When a (110) slab of tetragonal Zr3Te in #123 (10.5 Å slab) is calculated with SCAN+rVV10, the E_vac − E_F is 3.85 eV. When a (010) slab of orthorhombic Y2Au in #62 (14.7 Å slab) is calculated with HSE06 hybrid DFT, the E_vac − E_F is 3.25 eV. When a (100) slab of tetragonal Ba2As in #139 (7.4 Å slab) is calculated with r2SCAN meta-GGA, the E_vac − E_F is 2.44 eV. When a (001) slab of rock salt YS (16.4 Å slab) is calculated with mBEEF, the E_vac − E_F is 2.32 eV. When the (11-20) surface of AgSnBi in R-3m (6.7 Å film) is calculated with DFT (PBEsol), the E_vac − E_F is 4.09 eV. We ran DFT-LDA on a (110) slab of tetragonal Y5PdIn4 in #123 (7.4 Å slab) and found that its E_vac − E_F is 3.32 eV. When a (101) slab of tetragonal Ca3Ag2Zn in #123 (3.4 Å slab) is calculated with DFT-LDA, the E_vac − E_F is 2.29 eV. We ran vdW-DF-cx on the (10-10) surface of Mg2RhAl3 in P63/mmc (13.6 Å film) and found that its E_vac − E_F is 3.90 eV. We ran DFT (PBEsol) on a (100) slab of tetragonal BaMgAu2Ga in #119 (4.4 Å slab) and found that its E_vac − E_F is 2.78 eV. We ran HSE06 hybrid DFT on a slab cut parallel to the (11-20) plane of Fe6Co (thickness ≈ 10 Å, indexed as {321} in the underlying cubic cell, Mn substituted for the outermost Fe) and found that its E_vac − E_F is 4.16 eV. We ran r²SCAN+rVV10 on a (110) slab of cubic HfNiGe in #216 (6.1 Å slab) and found that its E_vac − E_F is 4.28 eV. We ran optB86b-vdW on the (010) surface of Ag3BiTe4 in Pmn21 (15.5 Å film) and found that its E_vac − E_F is 5.01 eV. We ran HSE06 hybrid DFT on the (110) surface of RuRhZnSn in F-43m (6.5 Å film) and found that its E_vac − E_F is 4.59 eV. When a 2D sheet of NbWTe4 is calculated with r²SCAN+rVV10, the E_vac − E_F is 5.12 eV. When a (010) slab of monoclinic BaCaZn in #12 (4.4 Å slab) is calculated with DFT (PBEsol), the E_vac − E_F is 2.52 eV. When the (001) surface of Au5Zn2 in C2/c (11.0 Å film) is calculated with r²SCAN+SOC, the E_vac − E_F is 4.78 eV. We ran PBEsol+D3 on a (001) slab of cubic Al5Se8 in #216 (5.2 Å slab) and found that its E_vac − E_F is 5.73 eV. We ran DFT (PBEsol) on the (110) surface of TaOsSb in F-43m (10.9 Å film) and found that its E_vac − E_F is 4.37 eV. We ran DFT (PBEsol) on a (100) slab of tetragonal SrPdAuSn2 in #129 (9.3 Å slab) and found that its E_vac − E_F is 3.99 eV. We ran DFT (PBEsol) on a (110) slab of monoclinic Sc8RuCu2 in #12 (13.4 Å slab) and found that its E_vac − E_F is 3.20 eV. We ran HSE06 hybrid DFT on the (010) surface of SrY2Ni4Ga2 in C2/m (8.1 Å film) and found that its E_vac − E_F is 3.30 eV. When a (110) slab of cubic MgRhPdZn in #216 (4.3 Å slab) is calculated with HSE06 hybrid DFT, the E_vac − E_F is 4.17 eV. We ran r2SCAN meta-GGA on a (001) slab of cubic CaAlF6 in #225 (12.1 Å slab) and found that its E_vac − E_F is 9.69 eV. When a (100) slab of tetragonal Sc5Bi4Te in #87 (9.3 Å slab) is calculated with HSE06 hybrid DFT, the E_vac − E_F is 3.75 eV.